{"compound": "isolated neutral Li–Nb atom pair", "system": "lowest state found, referenced to the free atoms", "method": "scalar-relativistic CCSD(T)", "remark": "not checked against measurements; less sure, as one determinant describes the pair poorly", "potential energy of interaction with the atoms 2.2 Å apart [eV]": -0.917}
{"compound": "reaction Ni(iPr-dad)2(g) + SiH4(g) → NiSi(s) + 10/3 CH3CHCH2(g) + 2 CH3CN(g) + 2 HCN(g) + 4 H2(g)", "system": "iPr-dad: 1,4-diisopropyl-1,4-diazabutadiene", "method": "ωB97M(2) with measured sublimation enthalpies and rev-vdW-DF2's formation energy of the solid", "remark": "the same calculation in ωB97M-V missed its lab check", "change in enthalpy on reaction, ΔH, at 298 K [eV]": 3.96}
{"compound": "Si0.5Ge0.5(100), with OH on each dimer's Si and H on its Ge, on alternate sides of the row", "system": "etch step (*Ge)(*GeH)(*Si)Si(OH) + H2O(g) → (*Ge)(*Si)Si(OH)2 + *GeH2 (H2O breaking the Si-Ge dimer bond), at the Si that starts bonded to O at 1.66, Si at 2.36, Ge at 2.40 and Ge at 2.46 Å, whose 2.46 Å bond breaks, 1.22 nm² cell", "method": "rev-vdW-DF2//r2SCAN+rVV10", "remark": "not checked against measurements; one random arrangement of the alloy", "energy change on adsorption of the intact reactant (negative if bound) [eV]": -0.63, "relative energy of the product (separated reactants = 0) [eV]": -0.89, "product energy relative to the separated reactants at the best site found [eV]": -0.95}
{"compound": "Si(100)-(2×1) with H-Si-Si-H surface dimers (one H per dimer atom)", "system": "Si2H6 adsorbed, 1.18 nm² supercell, gas pressure 10 Pa", "method": "transition-state theory on HSE06-D3(BJ)//r2SCAN+rVV10", "remark": "not checked against measurements", "log10 θeq of the intact molecule at 250 °C, neglecting reactions": -7.0}
{"compound": "HCHO/t-MoSi2(112) (Si-terminated)", "method": "r2SCAN+rVV10//rev-vdW-DF2", "remark": "the same calculation in rev-vdW-DF2 missed its lab check", "surface binding energy of the adsorbate, Eb (negative if bound) [eV]": -2.01, "formation energy (gas-phase references: CH4, H2O, H2) [eV]": 0.60}
{"compound": "2H-WS2 (space group P63/mmc) doped with 2.3×10²¹ cm⁻³ bromine occupying 6.25% of the sulfur sites", "system": "bulk layered crystal, periodic array of neutral dopants, at the undoped r2SCAN+rVV10 lattice, site symmetry 3m", "method": "r2SCAN+rVV10", "remark": "not checked against measurements", "mean nearest-neighbour distance of bromine [Å]": 2.653, "Br off-centering distance [Å]": 0.28, "mean bond distance between the atom to be replaced and its first neighbours in the perfect host crystal [Å]": 2.409}
{"compound": "gaseous Ge(OAc)2", "method": "ωB97M-V//PBE0-D3(BJ)", "electronic ground-state spin multiplicity": 1}
{"compound": "3C-carborundum", "system": "Zn dopant on a C site, charge state +1, 3 unpaired electrons", "method": "PBEsol", "remark": "its small supercell probably lowers the symmetry; from a small supercell, whose images affect the defect strongly", "isotropic on-site force constant of Zn [eV/Å²]": 14.7}
{"compound": "clean InP(110) surface after uptake of 8.2 F atoms/nm²", "system": "reaction F(g) → F(surface), periodic surface cell, 1.47 nm² in area", "method": "RPBE//r2SCAN+rVV10", "remark": "r2SCAN+rVV10 missed its lab check on metals; a rebuilt layer, which a real surface needn't reach", "mean differential reaction energy over the range from zero to this coverage [eV]": -4.06}
{"compound": "Hf2PdSb3", "space_group": "P-4m2", "system": "r2SCAN structure", "method": "r2SCAN + Boltzmann transport with a constant mean free path", "remark": "not checked against measurements", "transverse orbital magnetoresistance Δρ/ρ at Bλ = 100 T nm (averaged over three axes) [%]": 3.0, "transverse orbital magnetoresistance Δρ/ρ at Bλ = 1000 T nm (averaged over three axes) [%]": 74, "orbital Δρ/ρ (B ∥ I, three-axis average, Bℓ = 100 T nm) [%]": 1.3, "orbital Δρ/ρ (B ∥ I, three-axis average, Bℓ = 1000 T nm) [%]": 12}
{"compound": "α-quartz SiO2", "space_group": "P3221", "system": "Ge on Si's site next to N on O's site, charge +1, C1 symmetry", "method": "RPBE at r2SCAN's lattice", "N-Si bond distance at the defect site [Å]": 1.780}
{"compound": "the aqueous cleavage of the Si-O bond of Si(OSiH3)3-OH (a cluster model of SiO2) by H2PO4⁻", "system": "3 further explicit waters, etchant at 1 mol/L, associative path", "method": "ωB97M-V/C-PCM//B3LYP-D4", "remark": "this method missed its lab check; the change with temperature is unreliable", "log10 of the pseudo-first-order Eyring rate constant per bond in s⁻¹ at 80 °C and 1 mol/L etchant": 4.1, "log10 of the pseudo-first-order Eyring rate constant per bond in s⁻¹ at 160 °C and 1 mol/L etchant": 3.7}
{"compound": "P-doped amorphous SiO2 (PSG) with eight Si atoms for every P atom (simulation cell Si32P4O74)", "system": "reaction Si-O + HF → Si-F + H-O of one molecule with one Si-O bond, breaking one 1.63 Å bond, chosen for its low saddle-point energy, between an attacked Si with 4 O ligands and a leaving O linking 2 Si at an angle of 127°", "method": "r2SCAN on r2SCAN+rVV10 geometries", "remark": "barely checked against measurements; the glass is a bond-switching model; probably about 0.2 eV too low, to judge by coupled cluster on molecules", "ETS (vs. free gas + empty glass) [eV]": 0.55, "energy barrier relative to the most stable pre-reaction complex at the bond [eV]": 0.89}
{"compound": "gas-phase reaction Mg(OiPr)2 + NH3 → Mg(NH2)(OiPr) + iPrOH", "method": "CCSD(T)//PBE0-D3(BJ)", "remark": "not checked against measurements; the saddle lies below the separated products; the reactants first form a complex; the barrier from the reactants' complex may be much higher", "ΔH‡ (298 K), one step, relative to separated reactants [kJ/mol]": -35.0}
{"compound": "perovskite SrTiO3 with 1 Bi for Sr and 1 Li for Sr in 8 formula units", "system": "lowest arrangement found, stress-free, space group Pmm2, pseudocubic axes a ≤ b ≤ c", "method": "LDA", "remark": "the same calculation in PBEsol on the r2SCAN+rVV10 structure missed its lab check; its symmetry isn't settled", "high-frequency dielectric constant along a": 6.19, "ε∞ (E ∥ b)": 6.17, "high-frequency dielectric constant along c": 5.79}
{"compound": "aqueous conversion of [Fe(C6H5O7)(OH)(H2O)2]⁻ (octahedral, sextet, ligand bound by 1 alcohol O and 2 carboxyl O, protonated at carboxyl O) to [Fe(C6H5O7)(OH)(H2O)2]⁻ (octahedral, sextet, ligand bound by 1 alcohol OH and 2 carboxyl O, protonated at coordinated alcohol O)", "system": "ligand, in any protonation state: citrate", "method": "r2SCAN-D4/SMD//B3LYP-D4 with no outer waters", "remark": "not checked against measurements", "standard Gibbs free energy change at 25 °C [kJ/mol]": 5.4}
{"compound": "gaseous BMe3(NH3)", "system": "name: amminetrimethylboron", "method": "binary-encounter-Bethe (BEB) theory on Hartree-Fock orbitals with an ωB97M-V threshold", "remark": "not checked against measurements", "total electron-impact ionization cross section at 70 eV [Å²]": 14.8, "total electron-impact ionization cross section at 100 eV [Å²]": 14.3, "total electron-impact ionization cross section at 200 eV [Å²]": 11.2, "total electron-impact ionization cross section at 500 eV [Å²]": 6.48, "total electron-impact ionization cross section at 1000 eV [Å²]": 3.91}
{"compound": "hafnium dioxide (HfO2)", "space_group": "Pca2_1, orthorhombic", "system": "C dopant on an O site, energetically preferred configuration in each charge state", "method": "r2SCAN", "remark": "the supercell may bias an open shell's anisotropy; not checked against measurements", "minimum eigenvalue of the elastic dipole tensor P(q = -1), electron chemical potential at the VBM (positive for a defect that expands the host) [eV]": 3.3, "P2 (principal elastic dipole components ordered P1 ≤ P2 ≤ P3, positive = expansive), q = -1, EF = E_VBM [eV]": 7.8, "P1 in the -1 charge state for EF = Ev (elastic dipole principal values ordered P1 ≥ P2 ≥ P3, positive for dilatation of the crystal) [eV]": 10.7}
{"compound": "amorphous InGaZnO4 (cooled at 270 K/ps)", "system": "O atom (bonded to 2 In and 1 Ga; 2.49 Å from the defect) at an O vacancy (charge +2; the missing O was bonded to 2 In and 2 Zn; nearest metals In at 2.2 Å, In at 2.4 Å, Zn at 2.7 Å, Zn at 2.9 Å and Zn at 3.1 Å)", "method": "HSE06 on r2SCAN geometries", "remark": "such values missed their lab check; a learned potential made the glass", "nuclear quadrupole coupling constant C_Q of ¹⁷O [MHz]": 4.71}
{"compound": "gaseous Mo(allyl)2⁺", "system": "quartet, cation of: bis(allyl)molybdenum", "method": "B2GP-PLYP-D3(BJ)//ωB97X-D3(BJ)", "relative electronic energy of the doublet state (quartet = 0) [eV]": 0.09}
{"compound": "oxygen vacancy defect in an amorphous ZrO2 capacitor with top and bottom Pt(111) electrodes", "system": "interface 1, a-ZrO2 side, 5.9 Å from the electrode's surface plane, site bonded to 3 Zr, 9.9×10¹³ /cm²", "method": "r2SCAN", "remark": "one site in one model; the defect moves or rebonds away from this site; includes another atom's leaving its site; only metastable here", "defect charge state q at the Fermi level of the electrode [e]": 2, "electrons donated by the defect to the electrode (Bader)": 0.73, "shortest Zr-Zr distance across the vacancy [Å]": 3.52}
{"compound": "fluorosilicate glass (SiOF) with 7% F (modelled as Si36F8O68)", "system": "reaction Si-O + NH3 → Si-NH2 + H-O of one molecule with one Si-O bond, at one 1.62 Å bond picked as typical, with the attacked Si bonded to 4 O, and the leaving O to 2 Si at an angle of 142° to the bond, at the transition state", "method": "r2SCAN+rVV10", "remark": "the glass is a bond-switching model", "net atomic charge on the attacked Si (Bader) [e]": 3.23, "atoms-in-molecules (AIM) net charge of the leaving oxygen [e]": -1.54, "Bader charge of the molecule-derived N [e]": -1.53, "transferred-H Bader charge [e]": 0.59}
{"compound": "ZrAl intermetallic", "space_group": "Cmcm, orthorhombic", "system": "random distribution of aluminum vacancies, 6.2 defects per 100 lattice sites, i.e. 12% of the Al sublattice", "method": "PBEsol", "remark": "run without spin, though such a defect may be magnetic", "electronic density of states at the Fermi energy, N(EF) [states/(eV atom)]": 0.83}
{"compound": "amorphous 1:2:1 indium-gallium-zinc oxide", "system": "O atom (bonded to 1 In and 2 Ga at 1.87 to 2.13 Å), quenched structure 1, no defects", "method": "HSE06 on r2SCAN geometries", "remark": "such values missed their lab check; a learned potential made the glass", "nuclear quadrupole coupling constant C_Q of ¹⁷O [MHz]": 7.21}
{"compound": "removal of one neutral oxygen atom from gaseous SiF3O⁻ to leave SiF3⁻", "method": "ωB97M-V//ωB97X-D3(BJ)", "remark": "not checked against measurements", "ΔE_diss(0 K) [eV]": 6.87}
{"compound": "all-amorphous Y2O3-on-SiO2 stack", "system": "Si atom (bonded to 4 O at 1.60 to 1.63 Å; 6.2 Å into the amorphous SiO2 from the interface) in a stack", "method": "r2SCAN ΔSCF on HSE06 geometries", "remark": "atoms' shifts narrowly missed their lab check; one small model of the interface; the frozen core made Si's shifts 12% too large in test molecules", "silicon 2p binding energy minus its average over the interior of the amorphous SiO2 layer [eV]": -0.01}
{"compound": "the reaction CH3C(C)C(C)CH2* → CH2C(C)C(C)CH2* + H* on Ru(0001)", "method": "harmonic transition-state theory on rev-vdW-DF2", "remark": "this method missed its lab check on barriers", "log10(kf/s⁻¹) at 200 °C": 4.7, "log10(kf/s⁻¹) at 300 °C": 6.1, "log10(kf/s⁻¹) at 400 °C": 7.1, "log10 of the reverse rate coefficient in s⁻¹ per surface site at 300 °C, for unit coverages of the reacting species": 5.4}
{"compound": "amorphous Ta2O5 with 4.7 OH/nm²", "system": "tetrakis(dimethylamido)hafnium adsorbed on a full inhibitor layer of acetic acid (bound by AcOH + OH* → C2H3O2* + H2O; 3.9 per nm²), 1.27 nm² of surface per supercell", "method": "transition-state theory on HSE06-D3(BJ)//r2SCAN+rVV10", "remark": "not checked against measurements; one patch of a glass that a learned potential made; the slab has a lower form; with estimated vibrations", "log10 of the rate constant for non-dissociative desorption in s⁻¹ at 150 °C": 12.9}
{"compound": "polar orthorhombic (Pca21) Hf0.5Zr0.5O2 with Te on 6.25% of the cation sites", "system": "stress-free, one quasi-random Hf15Zr15Te2O64 cell, uniform polarization reversal with oxygen crossing the cation planes, through Pbcm", "method": "r2SCAN+rVV10", "remark": "not checked against measurements", "ferroelectric switching barrier [meV per formula unit]": 158.4, "energy offset of the reversed-polarization state from the starting state, without dopant migration [meV per formula unit]": 0.7, "c-axis spontaneous polarization, half the polarization change on switching [μC/cm2]": 70.6}
{"compound": "the reaction HI* + O* → OH* + I* on Al-terminated γ-TiAl(110)", "method": "harmonic transition-state theory on rev-vdW-DF2", "remark": "this method missed its lab check on barriers; a lower minimum than the products' lies just after the saddle", "log10 of the reverse rate coefficient in s⁻¹ per surface site at 300 °C, for unit coverages of the reacting species": 9.5}
{"compound": "ZnTe", "space_group": "F-43m", "system": "Si on Te's site", "method": "r2SCAN+rVV10 with HSE06 band edges", "remark": "such peaks were too low in GaN", "free-to-bound emission peak (radiative electron capture, initial q = -1) [eV]": 0.95}
{"compound": "sublimation 1/2 Ga2(C5H8N3)2(Me)4(s) → GaC7H14N3(g) (C5H8N3 has SMILES C1CN2CC[N-]C2=N1)", "system": "molecular lattice, sp. gr. P-1, primitive-cell Z = 2, hypothetical packing borrowed from the Al congener, ordered version of a disordered structure", "method": "r2SCAN-D4//rev-vdW-DF2", "remark": "the same calculation in rev-vdW-DF2 missed its lab check on differences between like compounds", "electronic sublimation energy (no vibrational corrections) [kJ/mol]": 197.4, "enthalpy of sublimation at 298 K, estimated as the static sublimation energy minus 2RT [kJ/mol]": 192.5}